Simulation summary

| Compound | Space group | experimental value | Functional | a-axis length [Å] | b lattice parameter [Å] | c-axis length [Å] | Crystal density [g/cm3] | Average distance from each atom to its closest neighbor [Å] | β (conventional cell) [deg] |
|---|---|---|---|---|---|---|---|---|---|
| magnesium titanate (MgTiO$_{3}$) | C2/m | MgTiO3 (geikielite, R-3): density 3.895 g/cm³ (299 K, X-ray cell volume) | r2SCAN | 12.75 | 3.166 | 5.808 | 3.479 | 1.855 | 102.0 |